{"formula": "amorphous SiO2 with 4.1 OH/nm²", "case": "band of the Si-O stretch of O bonded to Hf and Si (mixed with the motion of the slab's own bonds; Hf-O stretch of O bonded to Hf and Si; one mode per cell) at the reacting site after the step O-H* + HfCl4 → O-HfCl3* + HCl, 1.5 nm² supercell", "xc": "rev-vdW-DF2", "remark": "one small patch, and a learned potential made the glass; the product may have lower forms", "mean length of the stretching bonds [Å]": 1.599}
{"formula": "bare Si(001)-2×1", "case": "band of the Si-H stretch of SiH bonded to three Si (one mode per cell) at the reacting site after the step GeH4(g) → GeH3* + H* (at the two atoms of one dimer (bare Si and bare Si)), 2.4 nm² supercell", "xc": "r2SCAN+rVV10", "remark": "the product may have lower forms", "mean length of the stretching bonds [Å]": 1.492, "Cartesian force constant between the bond's two atoms (along the bond) [eV/Å²]": 16.1}